Calculated properties

At the r2SCAN level, (SF6)(F2) (space group C2/c, #15) shows a magnetic moment of 0.00 μB/atom. According to r2SCAN, FeTa2N3 (space group P63/mmc, #194) has a magnetic moment of 0.00 μB/atom.